First-principles data

Crystal	Space group	System	Theory	Result
Hf2SSe3	-	sheet, +3% biaxial strain in its plane	PBEsol	ionization potential 6.04 eV
CrTiHfN3	I4mm	+2.25% shear strain between [110] and [001]	r2SCAN	net magnetic moment 0.39 μB per atom
LaLuAl2O6	Imm2	-	PBEsol	volume 10.5 Å³ per atom
Ni3FeYB	P6/mmm, #191	-	PBE	largest spin moment on one atom 2.570 μB